Simulation summary

| crystal | space group | system | functional | remark | result | expt. |
|---|---|---|---|---|---|---|
| RuPt2Au | P4/mmm | - | DFT-PBEsol | without LO-TO splitting | highest optical phonon frequency at Γ 228 cm-1 | - |
| rhombohedral Sb2Te3 | - | uniaxially strained by +1.6% along [1-100] | HSE06+D3(BJ) | doubtful: the gap is so narrow that the bands may be crossed or inverted | calculated lowest direct band-gap energy E_dir 0.050 eV | - |
| AuBiTe2 | R-3m | constrained to the InBiTe2 lattice | DFT-r2SCAN | - | frequency of the lowest Γ-point optical mode (negative values denote imaginary frequencies) -48.76 cm-1 | - |
| TiSi3C4 | P3m1 | under 2.5 GPa pressure | DFT-PBEsol | - | volume 10.9 Å^3/atom | - |
| ZrRhBi | F-43m | under biaxial strain of -2% in the (001) plane | DFT-PBEsol | - | frequency of the lowest Γ-point optical mode (negative values denote imaginary frequencies) 154.6 cm-1; mean electronic dielectric constant ε_∞ 18.60; orientationally averaged refractive index in the long-wavelength limit 4.313 | - |
| Fr2Li3I2Br3 | C2/m | - | DFT-HSE06 | - | calculated lowest direct band-gap energy E_dir 4.992 eV | - |
| YAu5 | P4/mmm | - | optB88-vdW | - | average DOS within approximately ±0.2 eV of the Fermi level 0.325 states/eV per atom | - |
| Hf3ZrC | Pm-3m | - | DFT-r2SCAN | without LO-TO splitting | highest optical phonon frequency at Γ 488 cm-1 | - |
| SrPb3S4 | R-3m | uniaxially strained by +1% along [1-100] | DFT-PBEsol | without LO-TO splitting | highest optical phonon frequency at Γ 243 cm-1 | - |
| Hf3TiRh2 | P4mm | -2.25% biaxial strain in the (001) plane, other dimensions held | PET-OMAD-S (machine-learned potential) | - | total energy per atom referenced to zero strain 19.19 meV per atom; mean in-plane stress σ_∥ (positive = tensile) -8.236 GPa | - |
| wurtzite MgSe | - | - | DFT-PBEsol | - | E_f -1.22 eV atom⁻¹ | MgSe (phase not stated): formation enthalpy -272.9 kJ/mol, or -1.414 eV/atom |
| Ir5Ni | P4/mmm | - | SevenNet-0 (machine-learned potential) | without LO-TO splitting | highest optical phonon frequency at Γ 164 cm-1 | - |
| Mo2SSe2Te | P3m1 | on the lattice of Sn2SSe2Te | r2SCAN+rVV10+SOC | - | net spin moment 0.67 μB/atom | - |
| Nb3SeS8 | C2/m | - | r2SCAN+D3(BJ) | - | mean Se–neighbor distance (2 nearest neighbors) 2.431 angstrom; mean Nb–neighbor distance (2 nearest neighbors) 2.444 angstrom | - |
| In3AlSb3As | Pmm2 | - | r2SCAN+SOC | - | ΔE_mix vs. Pmm2 In3AlAs4 and Pmm2 In3AlSb4 17.18 meV per atom | - |
| AuAg3 | I4/mmm | -2% biaxial strain in the (001) plane | DFT-r2SCAN | - | frequency of the lowest Γ-point optical mode (negative values denote imaginary frequencies) 87.95 cm-1 | - |
| Ti4S3O3 | C2 | - | SevenNet-l3i5 (machine-learned potential) | - | E_f -2.08 eV atom⁻¹ | - |
| TaWRu4Ir2 | C2/m | - | PET-MAD-S 1.6 (machine-learned potential) | - | G_Hill 142.2 GPa; E_VRH 362.0 GPa; ν (Hill average) 0.273; longitudinal wave velocity of the polycrystalline aggregate 5.236 km s⁻¹; transverse wave speed c_T in a polycrystalline solid 2.927 km s⁻¹; elastic-constant Debye temperature T_D 398.5 K | - |
| Fe2Pd4CuPt | Cmmm | at 16 GPa | v2-sregTM | - | average DOS within approximately ±0.2 eV of the Fermi level 0.581 states/eV per atom; DOS spin polarization near E_F -37.47 %; maximum spin magnetic moment on a single atom 3.204 μ_B | - |
| Sn3NO4F3 | R3 | under 10 GPa pressure | HISS | - | frequency of the lowest Γ-point optical mode (negative values denote imaginary frequencies) 64.15 cm-1 | - |
| NiRh2 | I4/mmm | constrained to the IrRh2 lattice | DFT-r2SCAN | - | c-axis Drude plasma frequency 5.995 eV; orientationally averaged ρλ figure of merit 5.941 10⁻¹⁶ Ω m²; ρ_0λ within the basal plane 5.238 10⁻¹⁶ Ω m²; ρλ along the c-axis 8.117 10⁻¹⁶ Ω m² | - |
| WMo3S6Te2 | P3m1 | +2.4% (0001) biaxial strain, out-of-plane dimension fixed | rev-vdW-DF2 | doubtful: the gap is so narrow that the bands may be crossed or inverted | calculated lowest direct band-gap energy E_dir 1.036 eV | - |
| Cs2SbOCl5 | I4mm | - | DFT-PBEsol | - | E_f -1.41 eV atom⁻¹ | - |
| TmLa2O4I | P4/mmm | - | DFT-r2SCAN | - | net spin moment 0.25 μB/atom | - |
| ordered Ga0.75Al0.25P | P-4m2 | - | DFT-r2SCAN | - | lattice parameter a 3.861 angstrom; lattice parameter c 10.90 angstrom; volumetric mass density 3.681 g/cm^3; mean NN distance 2.362 angstrom; smallest first-neighbour distance of phosphorus 2.361 angstrom; distance from P to its farthest first-shell neighbor 2.365 angstrom | - |
| CdZn2Te3 | Cc | +1.5% biaxial strain in the (001) plane | DD-RSH-CAM | - | calculated lowest direct band-gap energy E_dir 2.071 eV | - |
| Hf2Nb2CN3 | Pmmm | - | DFT-PBEsol | - | average DOS within approximately ±0.2 eV of the Fermi level 0.367 states/eV per atom; G_Hill 177.2 GPa; E_VRH 442.8 GPa; ν (Hill average) 0.249; longitudinal wave velocity of the polycrystalline aggregate 6.903 km s⁻¹; transverse wave speed c_T in a polycrystalline solid 3.990 km s⁻¹ | - |
| Cu2CdI4 | P-42m | - | DFT-PBEsol | - | single-crystal elastic constant C13 19.03 GPa; single-crystal elastic constant C33 30.24 GPa; single-crystal elastic constant C44 13.62 GPa; ν (Hill average) 0.309; longitudinal wave velocity of the polycrystalline aggregate 2.613 km s⁻¹; transverse wave speed c_T in a polycrystalline solid 1.373 km s⁻¹ | - |
| HfPtSSe3 | P3m1 | +4.5% biaxial strain in the (0001) plane, other dimensions held | rVV10 | - | total energy per atom referenced to zero strain 44.58 meV per atom; mean in-plane stress σ_∥ (positive = tensile) 6.173 GPa | - |
| Ni3GaSi2 | P6/mmm | - | MACE-MPA-0 (machine-learned potential) | - | frequency of the lowest Γ-point optical mode (negative values denote imaginary frequencies) 99.88 cm-1 | - |
| F | I4/m | under 1 GPa pressure | rVV10 | - | calculated lowest direct band-gap energy E_dir 2.624 eV | - |
| Rb2NaInF6 | I4/m | under biaxial strain of +2.4% in the (110) plane | DFT-r2SCAN | doubtful | volume 16.8 Å^3/atom | - |